Simulation summary

At the PBEsol level, wurtzite CdTe (space group P63mc) (-1% uniaxial strain along [0001]) shows a frequency of the lowest Γ-point optical mode (negative values denote imaginary frequencies) of 25.15 cm-1.
At the PBEsol level, Au4Se4Br3Cl (space group P1) shows a frequency of the lowest Γ-point optical mode (negative values denote imaginary frequencies) of 20.98 cm-1.